Computed values

InAl3BP5 (space group Cm) | PBEsol | atomic volume: 19.2 Å^3/atom
Li6PO5I (space group F-43m) | BEEF-vdW | effective mass of electrons: 0.53 mₑ
ScFe5 (space group P6/mmm), +1.5% shear strain between [1-100] and [11-20] | r2SCAN | magnetization M: 1.96 μ_B/atom
BrI (space group Cmcm), under biaxial strain of -2% in the (001) plane | optPBE-vdW (remark: doubtful: it relaxed to a cell whose proportions differ from the given one's by over 8%) | effective mass of electrons: 0.92 mₑ
Mg4RhHg2Ag (space group R-3m) | PBEsol | D(E) averaged from about 0.2 eV below to about 0.2 eV above E_F: 0.341 states/eV per atom
Ti5In2 (space group C2/m) | vdW-DF-C09 | D(E) averaged from about 0.2 eV below to about 0.2 eV above E_F: 1.051 states/eV per atom
CuNi2AuIn2 (space group Cmmm) | r2SCAN | D(E) averaged from about 0.2 eV below to about 0.2 eV above E_F: 0.572 states/eV per atom
CoNi5In2 (space group I4/mmm) | WC | D(E) averaged from about 0.2 eV below to about 0.2 eV above E_F: 1.086 states/eV per atom | electron spin polarization in an energy window around E_F: -68.29 % | maximum site-projected spin moment: 1.382 μ_B